[DFT-r2SCAN] Mg3B4O [P3m1]: volume = 10 Å³ per atom